DFT results

compound & space group & method & formation energy [eV per atom] \\
\hline
tetragonal Ca₃Pt₄Y & No. 139 & r²SCAN & -1.04 \\
tetragonal BaBi₂O₇Rb₂ & No. 139 & r²SCAN & -1.59 \\
RbKSnCl4 & I4mm & r2SCAN+rVV10 & -1.77 \\
tetragonal PdPtTaTi & No. 99 & r²SCAN & -0.61 \\
hexagonal LaMgSn & No. 194 & r²SCAN & -0.67 \\
tetragonal Cr₃Fe₂N & No. 92 & r²SCAN & -0.05 \\
tetragonal IrMg₄Pt₃ & No. 123 & r²SCAN & -0.77 \\
K4U3PuS8 & R-3m & r2SCAN+rVV10 & -1.82 \\